TaWC2 [Pmm2], +1% biaxial strain in the (001) plane
functional: r²SCAN
lattice constant a: 2.885 Å
lattice constant b: 3.009 Å
lattice constant c: 5.127 Å
density: 14.51 g/cm³
mean distance to the nearest neighbour: 2.227 Å
shortest distance from C to its first shell of neighbours: 2.202 Å

BaSr$_3$F$_8$ [R$\bar{3}$m]
functional: PET-MAD-S 1.6+D3(BJ) (machine-learned potential)
remark: without LO-TO splitting
highest zone-center phonon frequency: 358 cm⁻¹

Nb$_2$AsP [Imm2]
functional: PET-MAD-S 1.6 (machine-learned potential)
remark: without LO-TO splitting
highest zone-center phonon frequency: 346 cm⁻¹

BaCaSn$_2$O$_6$ [P4/mmm]
functional: r²SCAN
mean electron effective mass: 0.22 electron masses

Fe3NiB4 [Cm], +0.5% uniaxial strain along [100]
functional: MACE-MPA-0 (machine-learned potential)
volume: 7.9 Å³ per atom

TiNbMo$_2$N$_4$ [Cm], at 3 GPa
functional: MACE-MPA-0 (machine-learned potential)
volume: 10.4 Å³ per atom

CrTiHfN$_3$ [I4mm]
functional: GGA-PBEsol
net magnetic moment: 0.34 μB per atom

SbNbSe$_4$ [Cmmm], on the lattice of SbNbS4
functional: r²SCAN
theoretical band gap: 0.00 eV

WMoSe$_2$Te$_2$ [P$\bar{6}$m2], +1.5% uniaxial strain along [1-100]
functional: rVV10
mean transverse strain: -0.314 %

ZnAl$_2$ [P$\bar{3}$m1]
functional: PET-OMat-S (machine-learned potential)
remark: without LO-TO splitting
highest zone-center phonon frequency: 283 cm⁻¹

NaYC$_2$O$_6$ [C2], +0.8% uniaxial strain along [100]
functional: GGA-PBE
energy relative to the unstrained cell: 0.134 meV/atom
uniaxial stress, positive in tension: 0.664 GPa

Ag$_2$S [Fm$\bar{3}$m]
functional: PBE+D3
formation energy: -0.04 eV per atom
experiment: Ag2S (acanthite, P21/c): formation enthalpy = -32 kJ/mol, or -0.111 eV/atom (298.15 K)